Calculated properties

Task: estimate the r2SCAN result for As substituting for Ge in PtNi3GeSi3 (space group R3) (1 in 4).
Answer: substitution energy 0.47 eV

Task: estimate the PBEsol result for cubic Sr3Pt4Zn4 (space group #217).
Answer: density of states within about 0.4 eV of the Fermi level 0.368 states/eV per atom, shear modulus (Hill average) 22.42 GPa, Young's modulus (Hill average) 61.43 GPa, elastic constant C11 123.3 GPa, elastic constant C12 56.59 GPa and elastic constant C44 17.09 GPa

Task: estimate the HISS result for the (111) surface of Tl2ReCl6 (space group Fm-3m) (11.2 Å film) (remark: not the ground state).
Answer: computed band gap 3.52 eV

Q: What does r2SCAN give for BaSr3RhAu (space group Pmm2)?
A: The mean distance from Ba to its 10 nearest neighbours is 3.587 Å.